{"compound": "face-centered cubic Au(111)/tetragonal Tb2O2Te(103) interface", "method": "r2SCAN+rVV10 with HSE06 band edges", "remark": "this method failed a lab check: a barrier's change between two metals on one substrate; 4f levels left out", "electron injection barrier [eV]": 0.978, "hole injection barrier [eV]": 0.787}